| crystal | symmetry | case | method | electronic heat capacity coefficient γ by DMFT, per formula unit [mJ/(mol K²)] |
|---|---|---|---|---|
| tetragonal B1 Mg1 Ni1 Rh2 | P4/mbm | double counting: fixed, kelvin: 600 | PBEsol+DMFT at 600 K with a fixed double counting, paramagnetic | 19.3 |